DFT results

We ran r²SCAN on O on N's site in a stack of orthorhombic Hf0.5Zr0.5O2 between TiN(111) electrodes with 5.6 more O per nm² (3.5 Å inside the electrode from interface 1, at a site bonded to 6 Ti, 6.3×10¹³ per cm²) (remark: one site in one model) and found that its shortest interatomic distance from the O atom to a bonded neighbor, Ti is 2.22 angstrom and its Bader partial charge of O is -1.45 e.
When RuO4 adsorbed on a full inhibitor layer of aniline (bound by aniline → C6H6N* + ½ H2; 1.9 per nm²), less one molecule per cell, on pristine Ru(0001) (1.57 nm² supercell, gas pressure 10 Pa) is calculated with transition-state theory on optB88-vdW//r2SCAN+rVV10 (remark: not checked against measurements; with estimated vibrations), the log10 of the equilibrium fractional coverage by the intact molecule at 250 °C, ignoring reactions is 0.0.
When missing O atom near the interface of amorphous Al2O3 with amorphous SiO2 (2.6 Å from interface 1 in a-Al2O3, coordinated by 3 Al) is calculated with TASK (remark: one site in one model; a metastable level in HSE06; the glass itself may hold the carrier; the same calculation in HSE06 missed its lab check), the (0/-1) charge transition level above the VBM of amorphous Al2O3 is 5.39 eV.
We ran LAK on r2SCAN geometries on an O atom (bonded to 4 In; 3.21 Å from the defect) at an O vacancy holding two H (charge +2; as one H on metal and a hydroxyl; the missing O was bonded to 4 In; nearest metals In at 2.1 Å, In at 2.2 Å, In at 2.3 Å, In at 2.3 Å and In at 3.4 Å) in amorphous In-Ga-Zn-O (In:Ga:Zn = 10:1:1) (remark: such values missed their lab check; a learned potential made the glass) and found that its ¹⁷O quadrupolar coupling constant C_Q is 1.70 MHz.
When interstitial H in cubic carbon (No. 227) (neutral charge state, 1 unpaired electron, defect concentration 1 × 10²⁰ cm⁻³) is calculated with r2SCAN + T-matrix and Boltzmann transport (remark: this method missed its lab check; leaves out scattering by the defect's spin or reorientation), the suppression of the phonon thermal conductivity at 300 K is 48 % and the extra thermal resistivity at T = 300 K is 0.40 m K/kW.
When interstitial O at the asymmetric 52.2° grain boundary (3 -4 0)/(2 -11 10) (Σ75) in fcc Ir (site ranked 68 of 132 from the most stable by a learned potential, 0.9 solute atoms per nm²) is calculated with r²SCAN, the closest O-Ir approach is 1.97 angstrom, the Bader-analysis charge state of the oxygen solute (negative = electrons gained) is -0.94 e and the volume of the O solute's Voronoi cell is 11.1 Å3.
We ran r2SCAN on r2SCAN+rVV10 geometries on a surface Mo atom (bonded to 10 Mo, and to O and C of the adsorbate; level with the adsorbate-free surface's top heavy atom; one of 3 alike) beside intact adsorbed tricarbonyl(1,3-cyclohexadiene)ruthenium on bare Mo(110) surface (adsorbed at a surface density of 0.89 × 10¹⁴ per cm²) and found that its ground-state partial charge on Mo from Bader analysis is 0.30 e, its Mo Bader charge (core-hole state, incl. hole charge) is -0.15 e and its difference between the highest and lowest initial-state Mo 3d5/2 shifts of like atoms is 0.07 eV.
We ran harmonic transition-state theory on rev-vdW-DF2 on the dissociation step *CH3C → *CH3 + *C on the (110) facet of IrAl terminated by both Al and Ir (remark: this method missed its lab check on barriers) and found that its log10 kf(200 °C) in s⁻¹ is -8.5, its log10 kf(300 °C) in s⁻¹ is -4.8, its log10 kf(400 °C) in s⁻¹ is -2.2 and its common logarithm of the rate constant of the back reaction in s⁻¹ per site, at 300 °C and unit coverages is 5.1.
When Zn-substituted wurtzite GaN, 18.8% on cation sites, with 6.25% of N sites vacant to compensate (cell and ions relaxed to zero stress, single Ga39Zn9N45 SQS cell) is calculated with r2SCAN+rVV10 (remark: not checked against measurements), the ε11^S (static, ⊥ c) is 9.75 and the κ33 (static, fixed strain) is 10.95.
When gaseous Pt(cod) (name: (1,5-cyclooctadiene)platinum) is calculated with ωB97M-V//ωB97X-D3(BJ), the contribution of platinum 6s atomic orbitals to the molecular orbital holding the excess electron in the relaxed anion is 57 %, the contribution of carbon 2p atomic orbitals to the molecular orbital holding the excess electron in the relaxed anion is 10 %, the contribution of platinum 5d atomic orbitals to the molecular orbital holding the excess electron in the relaxed anion is 10 %, the excess-electron orbital weight outside the occupied free-atom shells (relaxed anion) is 19 % and the rms radius of the anion orbital holding the extra electron after geometry relaxation is 2.4 angstrom.
When pseudomorphic Ir/Au(100) is calculated with RPBE (remark: the same calculation in r2SCAN+rVV10 missed its lab check on wetting), the energy per atom to add ML 1, referenced to strain-free bulk metal (negative if wetting) is 2.00 eV, the energy cost per atom of growing monolayer 2 from strain-free bulk metal is -0.34 eV, the energy cost per atom of growing monolayer 3 from strain-free bulk metal is 0.34 eV, the surface energy change Δγ at 1 ML, with the film metal referenced to its bulk is 3.64 J m-2, the Eb(1 ML) = (E_slab + N E_atom − EML/slab)/N is 4.53 eV and the overlayer-to-subsurface energy difference per atom, E_sub − E_surf, for the first ML capped by one substrate layer is -0.77 eV.
When an isolated pair of neutral In and Xe atoms (lowest electronic state found, head-on collision, by centre-of-mass energy) is calculated with scalar-relativistic r2SCAN (remark: not checked against measurements), the distance of closest approach r0 at E = 1000 eV is 0.738 angstrom and the distance of closest approach r0 at E = 3000 eV is 0.531 angstrom.
We ran transition-state theory on r2SCAN+rVV10 (no better than guessing on published processes) on the initial uptake of HfCl4 after the inhibitor acetylacetone (enol) (100 Pa; a layer with a one-molecule gap in each cell wherever it stays) on clean (110) surface of molybdenum in comparison with amorphous SiO2 bearing 4.1 OH per square nanometer (precursor partial pressure 10 Pa) (remark: this method missed its lab check on sticking probabilities; first steps on ideal surfaces, not a film's selectivity; one patch of a glass that a learned potential made; the slab has a lower form; this approach missed its lab check on selectivity; uptake on Mo(110) may be too low) and found that its log10 of the uptake rate ratio of Mo(110) to SiO2 at 150 °C is 0.0.
We ran r2SCAN+rVV10 on anatase TiO2 with 1 Ce for Ti in 8 formula units (stress-free, space group Cmm2, the ideal anatase cell's axes a ≤ b) (remark: not checked against measurements; functionals give different space groups) and found that its lattice constant a is 3.769 angstrom, its b lattice parameter is 3.848 angstrom, its cell parameter along the c axis is 10.085 angstrom and its unit-cell volume per formula unit (V/Z) is 36.56 Å3.
When B substituting for Si at the metastable form of the coincidence interface of C54 TiSi2(001) with N-terminated wurtzite AlN(000-1) (one solute atom in 0.79 nm², cells matched 4:9 at the surfaces, in-plane twist 0.1°, AlN strains 2.5% and 1.9%, abc setting ordered shortest to longest) is calculated with PBEsol (remark: the same calculation in r2SCAN missed its lab check; an idealized interface, with no sites tried inside the AlN; the clean interface may be only metastable; the conductor would break within itself first; includes a transfer of charge that parted faces wouldn't have), the free-surface minus interface segregation energy per solute atom (Rice-Wang, negative = embrittling), with the solute on the AlN fracture surface is -3.41 eV.
We ran DD-PBE0 on HSE06 geometries on a defect pair of interstitial H and interstitial H in cubic magnesium monoxide (No. 225) (charge +1, spin 1/2, about D2h symmetry, nucleus: Mg with 6 O at 2.06 to 2.14 Å and 1 H at 2.31 Å, 2.14 Å from the atom with the most spin, mean of 4 alike) (remark: this charge is never the stable one; the isotropic part lacks core polarization) and found that its ²⁵Mg Fermi contact term a_iso is 0.99 MHz and its axial component b of the ²⁵Mg hyperfine tensor (A∥ = A_iso + 2b) is -0.15 MHz.
We ran r²SCAN on As_2O≡Ga• near Al2O3 on cation-terminated In0.5Ga0.5As(001) (0.5 Å into the In0.5Ga0.5As from interface 2, the lower cation-terminated (001) face of In0.5Ga0.5As against Al2O3, total charge 0, reaction: Ga-H + HF → Ga-F + H2) (remark: one path at one site in one model; not checked against measurements) and found that its ETS − EIS is 0.12 eV, its backward barrier is 0.80 eV and its energy of reaction (final minus initial state) is -0.68 eV.
We ran r2SCAN+rVV10 on the reaction [C2H3O2]* + Hf(OiPr)4 → OiPr* + [C2H3O2]Hf(OiPr)3 (Hf(OiPr)4 = tetraisopropoxohafnium) at a full inhibitor layer of acetic acid (bound by AcOH + OH* → C2H3O2* + H2O; 3.4 per nm²) on amorphous SiO2 with 4.1×10¹⁴ OH/cm² (slab cell with a surface area of 1.45 nm²) (remark: an unconfirmed saddle; one patch of a glass that a learned potential made; the slab has a lower form) and found that its shorter forming-or-breaking Hf-O distance at the TS is 2.31 angstrom, its longer reacting Hf–O bond distance at the saddle point is 2.93 angstrom, its shorter forming-or-breaking O-Si distance at the TS is 1.70 angstrom and its longer reacting O–Si bond distance at the saddle point is 2.17 angstrom.
We ran LAK on cubic indium(II) telluride (No. 225) (geometry optimized at the r²SCAN level) (remark: without dispersion, so weakly bound layers or chains may lie too far apart) and found that its ρ₀ × λ, isotropic constant electron mean free path is 12.3 ×10⁻¹⁶ Ω m².
We ran HSE06 ΔSCF on an Al atom (bonded to 1 H at 1.76 Å and 4 N at 1.93 to 2.00 Å; bonded to the added H; 0.9 Å into the Al0.25Ga0.75N from the interface at the N face (000-1) of GaN) at interstitial H (charge -1; 0.3 Å into the Al0.25Ga0.75N from the interface at the N face (000-1) of GaN) in a stack of coherent epitaxial film of Al0.25Ga0.75N on the (0001) surface of GaN (remark: atoms' shifts narrowly missed their lab check; one small model of the interface; the alloy is an ordered stand-in; the frozen core made Al's shifts 12% off in test molecules) and found that its Al 2p core-level shift (CLS) from the mean binding energy inside the Al0.25Ga0.75N in the absence of the defect is -0.65 eV.
When tetragonal K2Mg5Sn3 (No. 139) (geometry optimized at the r²SCAN level) is calculated with HSE06 + Boltzmann transport with a constant mean free path (remark: the same calculation in r2SCAN missed its lab check; so anisotropic that a polycrystal's value can lie far from the mean), the effective carrier density derived from the magnitude of the averaged Hall coefficient at 295 K is 0.311 ×10²² cm⁻³ and the Hall mobility per nm of mean free path at 295 K is 2.32 cm²/Vs.
When an Al atom (in CH3Al; bonded to C, and to 3 Si of the surface) of reacted AlHMe2 (split into CH4Al (on Si) and CH3 (on Si)) on bare Si(100), with buckled dimers (p(2×2)) (coverage 0.85 per nm²) is calculated with HSE06 ΔSCF on r2SCAN+rVV10 geometries (remark: not checked against measurements; other products may be lower), the core-level Al 2p3/2 binding-energy shift (relative to Al bonded to H and 2 C in gaseous AlHMe2) is -1.21 eV.
When a (110)-oriented SrTiO3/SrHfO3 perovskite superlattice (P21 phase, 1/1 stacking of cation planes, no applied stress) is calculated with r2SCAN+rVV10 (remark: not checked against measurements), the O weight at the valence band maximum (VBM) is 0.96, the normalised weight w_Ti at the conduction band edge is 0.76 and the normalised weight w_Hf at the conduction band edge is 0.16.
When trigonal Ti6O (No. 163) is calculated with rev-vdW-DF2 (remark: not checked against measurements), the formation enthalpy is -0.9 eV per atom.